Compound, Symmetry, System, Theory, Remark, Result
orthorhombic Co2Si, -, "(110) surface plane, 8.8 Å film", HSE06, -, density of states within about 0.2 eV of the Fermi energy 0.151 states/eV per atom; spin polarisation of the electronic states near the Fermi level 81.22 %; largest atomic spin magnetic moment 1.789 Bohr magnetons
Ga3In2NiY3, P-62m, "(10-10) surface plane, 6.1 Å film", BEEF-vdW, -, density of states within about 0.2 eV of the Fermi energy 0.882 states/eV per atom
Zr2CoGa3, -, "(10-10) film, about 9 Å thick (on the ordered crystal's own axes)", BEEF-vdW, -, density of states within about 0.2 eV of the Fermi energy 0.916 states/eV per atom
Pt3MnSb8, R-3, "(0001) surface plane, 3.7 Å film", r2SCAN, not the ground state; doubtful, density of states within about 0.2 eV of the Fermi energy 0.387 states/eV per atom
Ga4PtRu3, R-3m, -, HSE06, -, density of states within about 0.2 eV of the Fermi energy 0.193 states/eV per atom
Sn5AuP4, I4/mmm, "(100) surface plane, 7.8 Å film", r²SCAN+SOC, -, density of states within about 0.2 eV of the Fermi energy 0.354 states/eV per atom
AlCuZr, P-62m, -, HSEsol, -, density of states within about 0.2 eV of the Fermi energy 0.272 states/eV per atom
Sc2RhPd, P4/mmm, "(110) surface, 11.3 Å film", WC, -, density of states within about 0.2 eV of the Fermi energy 0.630 states/eV per atom
InNi2Lu2, -, "(100) slab, about 7 Å thick", WC, -, density of states within about 0.2 eV of the Fermi energy 0.742 states/eV per atom
RhHfAs, -, "(10-10) slab, about 11 Å thick (on the ordered crystal's own axes), with Zr for the outermost Hf", rev-vdW-DF2, -, density of states within about 0.2 eV of the Fermi energy 0.579 states/eV per atom
Fe2CaSiP, I4mm, "(100) surface plane, 7.7 Å film", MGGAC, -, density of states within about 0.2 eV of the Fermi energy 0.473 states/eV per atom; spin polarisation of the electronic states near the Fermi level -18.85 %; largest atomic spin magnetic moment 2.624 Bohr magnetons
Ga4PtY, Cmcm, "(110) surface plane, 4.1 Å film", GAM, doubtful, density of states within about 0.2 eV of the Fermi energy 0.541 states/eV per atom
Sc3Se, Cmcm, "(001) surface plane, 16.9 Å film", PBEsol, -, density of states within about 0.2 eV of the Fermi energy 1.147 states/eV per atom
NbTiGe, P-62m, "(10-10) surface plane, 17.8 Å film", r²SCAN+SOC, -, density of states within about 0.2 eV of the Fermi energy 0.594 states/eV per atom
Tl2Pd, I4/mcm, "(101) surface plane, 6.5 Å film", PBEsol, -, density of states within about 0.2 eV of the Fermi energy 0.567 states/eV per atom
Pd2Sc2Ge, C2/c, "(110) surface plane, 9.5 Å film", r2SCAN, -, density of states within about 0.2 eV of the Fermi energy 0.612 states/eV per atom
In5Ge, -, "(010) slab, about 8 Å thick", LDA, -, density of states within about 0.2 eV of the Fermi energy 0.473 states/eV per atom
Mn4YSi2, Cmmm, -, HISS, -, density of states within about 0.2 eV of the Fermi energy 0.378 states/eV per atom
Ni2BaSi, R-3m, "(10-10) surface plane, 11.6 Å film", LDA, -, density of states within about 0.2 eV of the Fermi energy 0.732 states/eV per atom
AgMgF4, P21/c, "(001) surface plane, 13.5 Å film", HSE12, -, density of states within about 0.2 eV of the Fermi energy 0.222 states/eV per atom
SnTi4C2Se, P-6m2, "(11-20) surface plane, 4.8 Å film", PBEsol, -, density of states within about 0.2 eV of the Fermi energy 0.420 states/eV per atom
PdIrLa2, P4/mmm, -, PBEsol, -, density of states within about 0.2 eV of the Fermi energy 0.609 states/eV per atom; average band velocity magnitude at EF 5.092 10⁵ m/s; G_VRH 19.57 GPa; Hill-averaged Young's modulus 54.84 GPa; c11 130.9 GPa; c12 74.97 GPa
NbZrHf2N4, R-3m, -, HSE06, -, density of states within about 0.2 eV of the Fermi energy 0.259 states/eV per atom
beta-MoGe2, -, "(100) surface plane, 4.9 Å film", PBEsol, -, density of states within about 0.2 eV of the Fermi energy 0.579 states/eV per atom